Simulation summary

At the DFT (PBEsol) level, Pt7Ag4 (space group C2/m) shows a ΔHf of -0.01 eV per atom.
At the MS-B86bl level, Sb2SnTe4Se (space group P1) (remark: doubtful: it includes the strain energy of another functional's geometry) shows a ΔHf of -0.06 eV per atom.
At the MACE-MPA-0 (machine-learned potential) level, Na3LiNpO5 (space group Cm) shows a ΔHf of -2.40 eV per atom.
At the N12 level, VIr2Te4Se2 (space group Cm) (remark: doubtful: it includes the strain energy of another functional's geometry) shows a ΔHf of -0.25 eV per atom.
At the r²SCAN+SOC level, TiSe (space group P-6m2) (remark: doubtful: it includes the strain energy of another functional's geometry) shows a ΔHf of -1.29 eV per atom. Experimentally, TiSe (phase not stated) has a formation enthalpy of -222 kJ/mol (298.15 K, provisional value, uncertainty 42 kJ/mol, phase homogeneity range uncertain, calorimetry).
At the rev-vdW-DF2 level, ZrTi4Ir (space group C2/m) (remark: doubtful: it includes the strain energy of another functional's geometry) shows a ΔHf of -0.37 eV per atom.
At the r2SCAN meta-GGA level, GaAlPAs (space group P3m1) shows a ΔHf of -0.58 eV per atom.
According to DFT-LDA, Hg3STe2 (space group C2) (remark: doubtful: it includes the strain energy of another functional's geometry) has a ΔHf of -0.10 eV per atom.
According to HSE06 hybrid DFT, Au3Zn2Cu6 (space group C2/m) has a ΔHf of -0.14 eV per atom.
According to HSE06+D3(BJ), W3ReSe7Te (space group Pm) (remark: doubtful: it includes the strain energy of another functional's geometry) has a ΔHf of -0.42 eV per atom.
At the PBEsol+D3(BJ) level, GaS (space group C2/m) (remark: doubtful: it includes the strain energy of another functional's geometry) shows a ΔHf of -0.70 eV per atom. When GaS (P63/mmc) is measured, the formation enthalpy is -194.1 kJ/mol (298 K).
According to r2SCAN meta-GGA, LaLuO3 (space group C2/m) has a ΔHf of -3.69 eV per atom.
According to r2SCAN meta-GGA, Ce4Pd8CuPtGa6 (space group I-42m) (remark: doubtful: it includes the strain energy of another functional's geometry) has a ΔHf of -0.76 eV per atom.
At the SOGGA level, Zr6CN2 (space group P-31m) (remark: doubtful: it includes the strain energy of another functional's geometry) shows a ΔHf of -1.11 eV per atom.
At the DFT (PBEsol) level, Sc5PtNi4 (space group P4/mmm) shows a ΔHf of -0.64 eV per atom.
At the WC level, Rb4OBr2 (space group I4/mmm) (remark: doubtful: it includes the strain energy of another functional's geometry) shows a ΔHf of -1.49 eV per atom.